| crystal | space group | system | method | result |
|---|---|---|---|---|
| PtRb2F6 | #164 | - | PET-MAD-S 1.6 (machine-learned potential) | V/N 16.2 Å³/atom |
| In3Hf5 | #65 | - | r2SCAN-L | electronic DOS in a window of about ±0.2 eV centered on the Fermi energy 0.695 states/eV per atom |
| hexagonal LiIO3 | - | [0001] axis strained uniaxially by -1% | r²SCAN | conduction-band effective mass 0.73 m0 |
| Ca2Pd6B | Fm-3m | - | mBEEF | formation energy from the elements -0.71 eV per atom |